Simulation summary

| Formula | Symmetry | System | Functional | Remark | Result |
|---|---|---|---|---|---|
| KSeO₂F | P2₁/m, monoclinic | +1.6% [100] uniaxial strain | OFR2 | - | strain-induced change in total energy 0.497 meV atom⁻¹; uniaxial normal stress (compression negative) 0.641 GPa |
| molybdenum phosphide (Mo₂P₃) | P6̄m2, hexagonal | +1.5% (0001) biaxial strain | PET-MAD-S 1.6 (machine-learned potential) | - | strain-induced change in total energy 6.297 meV atom⁻¹; ⟨σ_∥⟩ (tension positive) 4.349 GPa |
| L12 CrPd₃ | Pm3̄m, cubic | -1.5% [001] uniaxial strain | HSE06 hybrid DFT | doubtful | strain-induced change in total energy -2.997 meV atom⁻¹; uniaxial normal stress (compression negative) 0.544 GPa |
| ordered Mg₀.₇₅Zn₀.₂₅O | Pmm2, orthorhombic | +3% (001) biaxial strain | DFT (PBEsol) | - | strain-induced change in total energy 9.957 meV atom⁻¹; ⟨σ_∥⟩ (tension positive) 4.816 GPa |
| Al₃NP₂ | P3m1, trigonal | -3% (0001) biaxial strain, out-of-plane dimension fixed | DFT (PBEsol) | - | strain-induced change in total energy 23.22 meV atom⁻¹; ⟨σ_∥⟩ (tension positive) -7.766 GPa |
| Cd₂Mg₃S₂Te₃ | R3m, rhombohedral | -1% (0001) biaxial strain | DFT (PBEsol) | - | strain-induced change in total energy 1.377 meV atom⁻¹; ⟨σ_∥⟩ (tension positive) -0.754 GPa |
| ZrSn2S3Se3 | P3m1 | +0.75% uniaxial strain along [11-20] | PET-MAD-S 1.6+D3(BJ) (machine-learned potential) | - | strain-induced change in total energy 0.321 meV atom⁻¹; uniaxial normal stress (compression negative) 0.734 GPa |
| MgCdTe2 | P-4m2 | +3% biaxial strain in the (001) plane, other dimensions held | r²SCAN+D3(BJ) | - | strain-induced change in total energy 15.07 meV atom⁻¹; ⟨σ_∥⟩ (tension positive) 2.329 GPa |
| MgO | Fm-3m | +4.5% shear strain between [001] and [110] | r²SCAN+D3(BJ) | - | strain-induced change in total energy 9.222 meV atom⁻¹; τ 7.174 GPa |
| HRhS₂ | Pmn2₁, orthorhombic | -2% (010) biaxial strain | BEEF-vdW | - | strain-induced change in total energy 6.913 meV atom⁻¹; ⟨σ_∥⟩ (tension positive) -3.172 GPa |
| SiO₂ | Cc, monoclinic | -0.8% (010) biaxial strain | MACE-MPA-0 (machine-learned potential) | - | strain-induced change in total energy 0.496 meV atom⁻¹; ⟨σ_∥⟩ (tension positive) -0.628 GPa |
| silver copper aluminum oxide (AgCuAl₂O₄) | P6̄m2, hexagonal | -2.4% (0001) biaxial strain | DFT (PBEsol) | - | strain-induced change in total energy 15.00 meV atom⁻¹; ⟨σ_∥⟩ (tension positive) -9.700 GPa |
| YFI₂ | P6₃/mmc, hexagonal | -3% (112̄0) biaxial strain | r²SCAN+D3(BJ)-ATM | - | strain-induced change in total energy 9.368 meV atom⁻¹; ⟨σ_∥⟩ (tension positive) -1.905 GPa |
| calcium magnesium antimonide (CaMg₂Sb₂) | P3̄m1, trigonal | +1% [112̄0] uniaxial strain | r2SCAN meta-GGA | - | strain-induced change in total energy 0.634 meV atom⁻¹; uniaxial normal stress (compression negative) 0.727 GPa |
| BaNiO2 | Cmcm | +2.4% shear strain between [001] and [010] | DFT (PBEsol) | - | strain-induced change in total energy 0.592 meV atom⁻¹; τ 0.517 GPa |
| cadmium mercury zinc selenide (Cd₂HgZnSe₄) | Cm, monoclinic | -0.8% (001) biaxial strain | r2SCAN meta-GGA | - | strain-induced change in total energy 0.694 meV atom⁻¹; ⟨σ_∥⟩ (tension positive) -0.510 GPa |
| Sb3AlNAs3 | Cm | -3% biaxial strain in the (001) plane | r2SCAN meta-GGA | doubtful: it relaxed to a cell whose proportions differ from the given one's by over 8% | strain-induced change in total energy 10.26 meV atom⁻¹; ⟨σ_∥⟩ (tension positive) -2.254 GPa |
| PbBrI | R3̄m, rhombohedral | +2% (0001) biaxial strain, out-of-plane dimension fixed | r²SCAN+D3(BJ) | - | strain-induced change in total energy 3.676 meV atom⁻¹; ⟨σ_∥⟩ (tension positive) 0.721 GPa |
| Sn3Pt2S8Se2 | P3m1 | -0.5% uniaxial strain along [11-20] | rVV10 | - | strain-induced change in total energy 0.200 meV atom⁻¹; uniaxial normal stress (compression negative) -0.575 GPa |
| CaNiF6 | R-3 | +4.5% uniaxial strain along [1-100], other dimensions held | DFT (PBEsol) | - | strain-induced change in total energy 3.022 meV atom⁻¹; uniaxial normal stress (compression negative) 1.593 GPa |
| BiSbGeO₅ | Cm, monoclinic | +2.4% strain along [001], no Poisson relaxation | r2SCAN meta-GGA | - | strain-induced change in total energy 3.270 meV atom⁻¹; uniaxial normal stress (compression negative) 2.879 GPa |
| rutile GeO₂ | - | shear strain of +6.75% between the [001] and [110] directions | MS1 | - | strain-induced change in total energy 16.08 meV atom⁻¹; τ 9.095 GPa |
| Cs₂PtF₄Cl₂ | I4/mmm, tetragonal | -1% [001] uniaxial strain | r2SCAN meta-GGA | - | strain-induced change in total energy 0.147 meV atom⁻¹; uniaxial normal stress (compression negative) -0.206 GPa |
| lithium tin arsenide (LiSnAs) | R3̄m, rhombohedral | -3% (101̄0) biaxial strain | PET-OMAD-S (machine-learned potential) | - | strain-induced change in total energy 8.770 meV atom⁻¹; ⟨σ_∥⟩ (tension positive) -2.227 GPa |
| ordered Rb₀.₅K₂.₅P | P3m1, trigonal | -1.5% (0001) biaxial strain | DFT (PBEsol) | - | strain-induced change in total energy 1.929 meV atom⁻¹; ⟨σ_∥⟩ (tension positive) -0.608 GPa |
| LaLuCu2O2Se2 | P4mm | +2% biaxial strain in the (100) plane, other dimensions held | r2SCAN meta-GGA | - | strain-induced change in total energy 8.187 meV atom⁻¹; ⟨σ_∥⟩ (tension positive) 3.693 GPa |
| Sc3GaN4 | Cmmm | -1% biaxial strain in the (010) plane | r2SCAN meta-GGA | - | strain-induced change in total energy 2.900 meV atom⁻¹; ⟨σ_∥⟩ (tension positive) -4.214 GPa |
| strontium cadmium mercury arsenide (Sr₄CdHgAs₄) | Cm, monoclinic | +1% (001) biaxial strain | DFT-LDA | - | strain-induced change in total energy 1.662 meV atom⁻¹; ⟨σ_∥⟩ (tension positive) 0.957 GPa |
| Ga₄PAsSb₂ | Pmm2, orthorhombic | +1.5% strain along [010], no Poisson relaxation | vdW-DF3-opt2 | - | strain-induced change in total energy 1.419 meV atom⁻¹; uniaxial normal stress (compression negative) 1.434 GPa |
| MgLa2SiO6 | I4/m | +2.4% biaxial strain in the (001) plane | mBEEF | - | strain-induced change in total energy 11.43 meV atom⁻¹; ⟨σ_∥⟩ (tension positive) 6.908 GPa |
| cadmium platinum tin oxide (CdPtSn₂O₆) | Cmmm, orthorhombic | +0.75% [001] uniaxial strain | MACE-MPA-0 (machine-learned potential) | - | strain-induced change in total energy 0.400 meV atom⁻¹; uniaxial normal stress (compression negative) 1.295 GPa |
| tin oxide (SnO₂) | Pbca, orthorhombic | +1.5% (001) biaxial strain, out-of-plane dimension fixed | r²SCAN+rVV10 | - | strain-induced change in total energy 6.971 meV atom⁻¹; ⟨σ_∥⟩ (tension positive) 6.111 GPa |